Simulation summary

Compound & Space group & System & Method & Result \\
\hline
AlCl3 & C2/m & +2% biaxial strain in the (001) plane & revPBE+D3(BJ) & computed direct band gap 5.198 eV \\
ordered SnS₀.₅Se₀.₅ & Pmm2 & +2% biaxial strain in the (001) plane, other dimensions held & PBE+rVV10L & computed band gap 0.00 eV \\
B2 AlNi & - & - & DFT (PBE) & density of states N(E) averaged over approximately EF ± 0.2 eV 0.423 states/eV per atom; average band velocity magnitude at EF 6.947 10⁵ m/s; isotropically averaged Drude plasma energy 7.144 eV; bulk resistivity × MFP, directional mean 7.376 10⁻¹⁶ Ω m² \\
V₂PBr & Amm2 & at 2.5 GPa & DFT (r2SCAN) & net magnetic moment μ 0.20 Bohr magnetons per atom \\